With HSE06 on r²SCAN+rVV10 geometries, we obtain for tetragonal (P42/nmc) HfO2 with Y on 6.25% of the cation sites and H on 3.12% of the anion sites (stress-free, one quasi-random Hf30Y2O62H2 cell) (remark: the same calculation in r2SCAN+rVV10 missed its lab check) an energy referenced to the polar Pca21 structure of 61.2 meV per formula unit.